Calculated properties

1. RhAl3 [P63/mmc], (0001) facet, 3.9-Å-thick slab: BLYP work function 3.2 eV
2. Ag2Sn3Se8 [C2/m], (1 0 0) facet, 12.5-Å-thick slab: r2SCAN mean distance to the nearest neighbour 2.672 Å, distance between the film's outermost nuclei 9.829 Å, shortest distance between two atoms 2.624 Å
3. low-cristobalite AlPO4 [C2221], (110) surface, 10.2 Å film: HSE06@PBE calculated band gap 7.2 eV [experiment: bulk AlPO4 (phase not stated): optical gap 8.1 eV]
4. RbNiInCl6 [P312], (11-20) facet, 6.3-Å-thick slab: r2SCAN+rVV10 electron affinity 5.1 eV
5. Fe5Si [P4/mmm], (1 0 1) facet, 10.6-Å-thick slab: HSEsol (remark: doubtful: it includes the strain energy of another functional's geometry) surface energy 2.2 J/m2
6. MnPd9Ni2 [P4/mmm], neutral antisite Mn on the Pd sublattice (site 1 of 4), supercell of 48 atoms: r2SCAN (remark: doubtful: the cells may be in different spin or electronic states, so their differences needn't come from the stated change) density of states within about 0.4 eV of the Fermi level 0.858 states/eV per atom, spin polarisation near the Fermi level -39.36 %, net spin moment of the cell 39.66 μB
7. La3NbO7 [Cmcm], Bi at the Nb position, site fraction 1/4: r2SCAN substitution energy 7.2 eV
8. MnIr2Al3 [P4/mmm], (1 0 1) facet, 11.2-Å-thick slab: HSE06 work function 4.2 eV
9. Mg2AgInS4 [Fmm2]: evGW0@r2SCAN median energy of the optical transitions 7.859 eV
10. SrCaMo2O8 [I-4]: PBEsol transverse speed of sound in a polycrystal 2.775 km/s, elastic Debye temperature 387.1 K
11. Sr4Ir3PtSi4 [I-42m]: optPBE-vdW (remark: doubtful: it includes the strain energy of another functional's geometry) formation energy -0.7 eV/atom
12. MnCoPt6 [P4/mmm]: PBEsol (remark: not the ground state) density of states within about 0.4 eV of the Fermi level 1.127 states/eV per atom, spin polarisation near the Fermi level -21.56 %, largest spin moment on one atom 3.760 μB